Computed values

| Compound | Symmetry | System | Theory | Result |
|---|---|---|---|---|
| CuAl2AsSe2 (116) | I-4m2, #119 | CuAl2AsSe2-terminated, with CuAl2AsSe2 beneath | DFT (r2SCAN) | outward displacement of the outermost Al atoms relative to the slab centre -0.55 Å; outward displacement of the outermost As atoms relative to the slab centre 0.21 Å; outward displacement of the outermost Cu atoms relative to the slab centre -0.59 Å |
| hexagonal V2N (11-21) | - | terminated by a half layer of N, with 3 V beneath | DFT (r2SCAN) | outward displacement of the outermost N atoms relative to the slab centre -0.18 Å |
| BaGe7P12 (02-21) | R-3, #148 | terminated by a half layer of Ge, with P beneath | DFT (r2SCAN) | outward displacement of the outermost Ge atoms relative to the slab centre -0.65 Å |
| Ba7TeSe5 | Cmcm | (010) surface, ending in Te over 2 Se and 2 Ba | r2SCAN+rVV10 | outward displacement of the outermost Te atoms relative to the slab centre -1.49 Å |
| V5Ga2C3 | R-3m | (01-12) surface, ending in Ga over V, V, C and VC | DFT (r2SCAN) | outward displacement of the outermost Ga atoms relative to the slab centre -0.12 Å |
| Sc2NiGeSi (010) | C2/m, #12 | Sc2NiGeSi-terminated, with Sc2NiGeSi beneath | DFT (r2SCAN) | outward displacement of the outermost Si atoms relative to the slab centre 0.16 Å; outward displacement of the outermost Sc atoms relative to the slab centre -0.07 Å; outward displacement of the outermost Ge atoms relative to the slab centre -0.01 Å; outward displacement of the outermost Ni atoms relative to the slab centre -0.20 Å |
| antifluorite Mg2C (111) | - | Mg-terminated, with C beneath | DFT (r2SCAN) | outward displacement of the outermost Mg atoms relative to the slab centre 0.01 Å |
| CsCd4As3 (101) | P4/mmm, #123 | terminated by a half layer of Cs, with Cd beneath | r2SCAN+rVV10 | outward displacement of the outermost Cs atoms relative to the slab centre -0.21 Å |
| LaNi2AsN (112) | Cmcm, #63 | Ni-terminated, with As beneath | DFT (r2SCAN) | outward displacement of the outermost Ni atoms relative to the slab centre -0.41 Å |
| BaRhIn2 (001) | Cmcm, #63 | In-terminated, with BaRh beneath | DFT (r2SCAN) | outward displacement of the outermost In atoms relative to the slab centre -0.13 Å |
| Yb2O2(CN2) | P-3m1, #164 | (0001) face, O-terminated, with Yb beneath | DFT (r2SCAN) | outward displacement of the outermost O atoms relative to the slab centre 0.04 Å |
| Zn(NO3)2·2H2O (001) | P2_1/c, #14 | terminated by 2 O, with N beneath | r2SCAN+rVV10 | outward displacement of the outermost O atoms relative to the slab centre -0.02 Å |
| Zr2Co3Ir (01-12) | R-3m, #166 | terminated by a half layer of Co, with Zr beneath | DFT (r2SCAN) | outward displacement of the outermost Co atoms relative to the slab centre -0.23 Å |
| YAlSi2 | P-3m1 | (10-12) surface, ending in Al over YSi2 | DFT (r2SCAN) | outward displacement of the outermost Al atoms relative to the slab centre -0.28 Å |
| FeNiP | P-62m | (10-10) surface, ending in Fe over P | DFT (r2SCAN) | outward displacement of the outermost Fe atoms relative to the slab centre -0.22 Å |
| Ir3Si5 (011) | P2_1/c, #14 | Si-terminated, with a half layer of Si, a half layer of Ir4Si2, Ir, a half layer of Si, Si, Si and IrSi beneath | DFT (r2SCAN) | outward displacement of the outermost Si atoms relative to the slab centre -0.35 Å |
| La4ZnGa3 (114) | I4/mmm, #139 | La4ZnGa3-terminated, with La4ZnGa3 beneath | DFT (r2SCAN) | outward displacement of the outermost Ga atoms relative to the slab centre -0.03 Å; outward displacement of the outermost La atoms relative to the slab centre 0.03 Å; outward displacement of the outermost Zn atoms relative to the slab centre -0.11 Å |
| antiperovskite La3AlN (110) | - | terminated by a half layer of La, with LaAlN beneath | r2SCAN+rVV10 | outward displacement of the outermost La atoms relative to the slab centre -0.39 Å |
| mullite-type PbAlO(BO3) | - | (001) face, O-terminated, with Pb, B, 2 O, O and 2 Al beneath | DFT (r2SCAN) | outward displacement of the outermost O atoms relative to the slab centre 0.11 Å |
| BaMnP2O7 (010) | P2_1/c, #14 | P-terminated, with O beneath | r2SCAN+U | outward displacement of the outermost P atoms relative to the slab centre -1.01 Å |
| BaCrP2O7 (001) | P-1, #2 | BaO-terminated, with PO2 beneath | r2SCAN+U | outward displacement of the outermost O atoms relative to the slab centre 0.13 Å; outward displacement of the outermost Ba atoms relative to the slab centre -0.50 Å |
| K2B12F12 (011) | C2/c, #15 | terminated by F (out of B2F), with a half layer of F, F (out of 3 F), B, B, BF, F, 2 F (out of 3 F), a half layer of F, 2 B (out of B2F) and BF beneath | DFT (r2SCAN) | outward displacement of the outermost F atoms relative to the slab centre 0.02 Å |
| Cu3Si (101) | I4/mmm, #139 | terminated by a half layer of Cu, with Si, Cu and Cu beneath | DFT (r2SCAN) | outward displacement of the outermost Cu atoms relative to the slab centre -0.17 Å |
| Rh6Zn5Si (011) | Immm, #71 | terminated by a half layer of Zn, with Rh, Zn and Rh beneath | DFT (r2SCAN) | outward displacement of the outermost Zn atoms relative to the slab centre -0.06 Å |